First-principles data

compound	symmetry	case	method	remark	result
Cs2KI3	-	slab cut parallel to the (11-20) plane, roughly 10 Å in thickness, a {110} face of the cubic parent, outermost cesium substituted with rubidium	HSEsol	-	electron affinity (EA) 1.6 eV
Au2Ag	I4/mmm	neutral Ag vacancy, 27-atom cell, Ag-rich	r2SCAN meta-GGA	doubtful	E_f 0.7 eV